We ran r2SCAN on Hf6N2O (space group P-31m) and found that its cell parameter a is 5.576 Å and its cell parameter along the c axis is 5.108 Å.